lithium niobate-type ZnGeO3, neutral Zn-site vacancy, 40-atom host supercell
functional: DFT (PBEsol)
avg. 1NN radial relaxation around the defect (+ outward, − inward): 0.075 Å
maximum host-atom displacement Δr_max: 0.120 Å

MnSe (R-3m), neutral Mn vacancy, 28-atom cell
functional: DFT (PBEsol)
avg. 1NN radial relaxation around the defect (+ outward, − inward): 0.070 Å
maximum host-atom displacement Δr_max: 0.112 Å

SnAl2PbO6 (R3), neutral Sn-site vacancy, 40-atom host supercell
functional: DFT (PBE)
avg. 1NN radial relaxation around the defect (+ outward, − inward): 0.209 Å
maximum host-atom displacement Δr_max: 0.385 Å

rutile IrO2, neutral O-site vacancy, 24-atom host supercell
functional: DFT (PBE)
avg. 1NN radial relaxation around the defect (+ outward, − inward): -0.131 Å
maximum host-atom displacement Δr_max: 0.209 Å

NbTaVC3 (P-1), neutral Nb-on-Ta antisite defect, 24-atom host supercell
functional: DFT (PBEsol)
avg. 1NN radial relaxation around the defect (+ outward, − inward): 0.009 Å
maximum host-atom displacement Δr_max: 0.072 Å

Ni2LaB2C (I4/mmm), neutral La-site vacancy, 30-atom host supercell
functional: DFT (PBEsol)
avg. 1NN radial relaxation around the defect (+ outward, − inward): 0.011 Å
maximum host-atom displacement Δr_max: 0.064 Å

NiCoFe2 (P4/mmm), neutral Fe-site vacancy, 32-atom host supercell
functional: DFT (PBEsol)
avg. 1NN radial relaxation around the defect (+ outward, − inward): -0.064 Å
maximum host-atom displacement Δr_max: 0.204 Å

α-cristobalite SiO2, neutral Si-site vacancy, 24-atom host supercell
functional: DFT (PBEsol)
avg. 1NN radial relaxation around the defect (+ outward, − inward): -0.212 Å
maximum host-atom displacement Δr_max: 0.572 Å

WTaSe4 (P-6m2), neutral W-on-Se antisite defect (next to 3 W), 24-atom host supercell
functional: rev-vdW-DF2
avg. 1NN radial relaxation around the defect (+ outward, − inward): -0.182 Å
maximum host-atom displacement Δr_max: 0.198 Å

Mo3WS6Se2 (P3m1), neutral Se-on-S antisite defect (site 4 of 6), 36-atom host supercell
functional: PBE+D3(BJ)
avg. 1NN radial relaxation around the defect (+ outward, − inward): 0.037 Å
maximum host-atom displacement Δr_max: 0.044 Å

Al5CuMoW (P4/mmm), neutral Cu-on-Al antisite defect (next to 8 Al and 4 W), 32-atom host supercell
functional: DFT (PBE)
avg. 1NN radial relaxation around the defect (+ outward, − inward): -0.022 Å
maximum host-atom displacement Δr_max: 0.056 Å

GaIn3Pt2 (P-4m2), neutral In-site vacancy (site 2 of 3), 24-atom host supercell
functional: DFT (PBE)
avg. 1NN radial relaxation around the defect (+ outward, − inward): 0.067 Å
maximum host-atom displacement Δr_max: 0.127 Å